First-principles data

- amorphous Al2O3 with 7.2 F atoms/nm², surface Al atom (bonded to F and 4 O, and to F of the adsorbate; 1.7 Å below the adsorbate-free surface's top heavy atom) beside intact adsorbed HF, coverage 0.90 per nm²: r2SCAN on r2SCAN+rVV10 geometries (remark: one small patch, and a learned potential made the glass; the surface is metastable, as it has a lower form; at best metastable, as a reacted form is lower; a bond of the surface opens) ground-state Bader charge of Al 2.54 e, q_Bader(Al) with the core hole (hole charge included) 3.00 e